Crystal; System; Functional; Result
180° domain wall on the (21-30) plane in wurtzite ZnS; an IDB* with a kink every 2½ cells, whose step moves those kinks, at -2% biaxial strain across the polar axis; r2SCAN+rVV10; "mean bond length dav of Zn away from the domain wall 2.306 angstrom; mean Zn bond length at the domain wall 2.301 angstrom; average bond distance around Zn in the transition state of domain-wall migration 2.296 angstrom"
180° domain wall on the (10-10) plane in wurtzite Zn0.833Mg0.167O; the zigzag inversion boundary IDB*, one random arrangement of 216 sites; r2SCAN+rVV10; "mean bond length dav of Zn away from the domain wall 1.969 angstrom; mean bond length dav of Mg away from the domain wall 1.959 angstrom; mean Zn bond length at the domain wall 1.967 angstrom; mean Mg bond length at the domain wall 1.956 angstrom"
180° domain wall on the (10-10) plane in wurtzite ZnO; the zigzag inversion boundary IDB*, at +5% biaxial strain across the polar axis; r2SCAN+rVV10; "mean bond length dav of Zn away from the domain wall 2.003 angstrom; mean Zn bond length at the domain wall 2.008 angstrom; average bond distance around Zn in the transition state of domain-wall migration 2.021 angstrom"